{"compound": "VMg3S4", "space_group": "P-6m2", "method": "Boltzmann equation in r2SCAN+rVV10", "remark": "without scattering by spins", "κ_L anisotropy (max/min) at room temperature from the r²SCAN phonon BTE": 1.46, "lattice contribution to the thermal conductivity along the least conducting axis at room temperature, calculated by solving the BTE with the r²SCAN functional [W m⁻¹ K⁻¹]": 5.94, "direction-averaged lattice thermal conductivity κ_L at room temperature from dispersion-corrected r2SCAN [W m⁻¹ K⁻¹]": 7.8}
{"compound": "V2ZrCrO6", "space_group": "Ibca", "method": "Boltzmann equation in r2SCAN", "remark": "without scattering by spins", "κ_L anisotropy (max/min) at room temperature from the r²SCAN phonon BTE": 1.14, "lattice contribution to the thermal conductivity along the least conducting axis at room temperature, calculated by solving the BTE with the r²SCAN functional [W m⁻¹ K⁻¹]": 5.25, "isotropic average of the lattice thermal conductivity tensor at room temperature (Boltzmann transport, r2SCAN meta-GGA) [W m⁻¹ K⁻¹]": 5.53}
{"compound": "VS3", "space_group": "P21/m", "method": "Boltzmann equation in r2SCAN+rVV10", "remark": "without scattering by spins", "κ_L anisotropy (max/min) at room temperature from the r²SCAN phonon BTE": 10.56, "lattice contribution to the thermal conductivity along the least conducting axis at room temperature, calculated by solving the BTE with the r²SCAN functional [W m⁻¹ K⁻¹]": 1.28, "isotropic average of the lattice thermal conductivity tensor at room temperature (Boltzmann transport, r2SCAN meta-GGA) [W m⁻¹ K⁻¹]": 8.05, "average lattice thermal conductivity at room temperature for a grain size of 20 nm (r2SCAN+rVV10) [W m⁻¹ K⁻¹]": 3.5}
{"compound": "CrVO4H2", "space_group": "P21/c", "method": "Boltzmann equation in r2SCAN+rVV10", "remark": "without scattering by spins", "κ_L anisotropy (max/min) at room temperature from the r²SCAN phonon BTE": 1.05, "lowest directional κ_L at room temperature (r2SCAN+vdW) [W m⁻¹ K⁻¹]": 27.1, "isotropic average of the lattice thermal conductivity tensor at room temperature (Boltzmann transport, r2SCAN meta-GGA) [W m⁻¹ K⁻¹]": 27.57}
{"compound": "CdO", "space_group": "Fm-3m", "method": "Boltzmann equation in r2SCAN", "remark": "without scattering by electrons", "κ_L anisotropy (max/min) at room temperature from the r²SCAN phonon BTE": 1.00, "lattice contribution to the thermal conductivity along the least conducting axis at room temperature, calculated by solving the BTE with the r²SCAN functional [W m⁻¹ K⁻¹]": 11.67, "isotropic average of the lattice thermal conductivity tensor at room temperature (Boltzmann transport, r2SCAN meta-GGA) [W m⁻¹ K⁻¹]": 11.67}